formula & symmetry & system & theory & result \\
\hline
Hf4N5 & I4/m & dilute Ag solute & LDA & dissolution energy of silver 2.57 eV; heat of solution of silver at its solubility limit 2.57 eV; Ag-induced volume change per dopant atom 6.3 Å3 \\
YB (0001) surface & R3̄m & - & r2SCAN & electron work function 3.72 eV \\
Cs₂LiSbCl₆ & Fm3̄m & - & r²SCAN+rVV10 & theoretical density 3.57 g/cm3; E_compound − E_competing phases -3 meV per atom; atomisation energy per atom 3.23 eV atom⁻¹ \\
Sr₂GeO₄ (strontium orthogermanate) & I4/mmm & - & derived from HSE06, and from the study of self-trapping (r²SCAN, with the carrier's self-interaction removed), with any spin-orbit correction & computed conduction band minimum relative to the small hole polaron level, with any spin-orbit correction to Eg 3.12 eV \\
Ba7Cu24ZnO32 & Fmm2 & - & PBEsol & theoretical density 5.52 g/cm3; E_compound − E_competing phases 61 meV per atom; total density of states (TDOS) at EF 0.14 per eV per atom \\
ZnInAsSe & R3m & neutral indium vacancy, in the indium-rich limit & r²SCAN+rVV10 & ΔEf 3.47 eV \\
Sc₄O₄S₃ & Amm2 & - & r²SCAN+rVV10 & conduction-band effective mass 0.40 m0 \\
MgCdSe2 & P-4m2 & - & r²SCAN+rVV10 & proportion of the equilibrium crystal habit covered by {001} faces 3.7 % \\
TiMoRe2 & Fm-3m & (311) surface & r²SCAN+rVV10 & surface formation energy 3.99 J/m2 \\
Zr₄CuSi (1 0 1) surface & P4/mcc & - & r2SCAN & electron work function 3.42 eV \\
ScTaN₂ & P6₃/mmc & temperature: 1600 & PET-MAD, by classical dynamics & average linear CTE (300–1600 K, MD with a universal MLIP) 8.2 ×10⁻⁶ K⁻¹ \\
Ba₄Zn₃Al (0 0 1) surface & Pmm2 & - & r2SCAN & ΔE_ads of undissociated NH₃ at the r²SCAN level -0.54 eV \\
AgAu₅Ga & P4/mmm & - & r2SCAN & B0 128 GPa \\
Ra₃Se₂O₉ & P6₃/mmc & - & r2SCAN & theoretical density 7.68 g/cm3; E_compound − E_competing phases 113 meV per atom; atomisation energy per atom 4.31 eV atom⁻¹ \\
Sb₂N₅F₁₁ (0 0 1) surface & C2/c & - & r²SCAN+rVV10 & surface formation energy 0.16 J/m2 \\
Cd₈Si₈Sb₁₅As & C2 & - & HSEsol & volume per atom 28.9 Å³/atom \\